alpha-NaFeO2-type SrHfN2, compare: structure by RPBE against the same structure → RPBE energy above the lower-energy polymorph in the attempt's report 55 meV atom⁻¹
Na2S (P-62m), compare: structure by RPBE against the same structure → RPBE energy above the lower-energy polymorph in the attempt's report 55 meV atom⁻¹
Au1 Ca2 Pt1 (Fm-3m, no. 225), compare: structure by RPBE against the same structure → RPBE energy above the lower-energy polymorph in the attempt's report 38 meV atom⁻¹
Ba1 Mg2 Sb2 (I4/mmm, no. 139), compare: structure by RPBE against the same structure → RPBE energy above the lower-energy polymorph in the attempt's report 38 meV atom⁻¹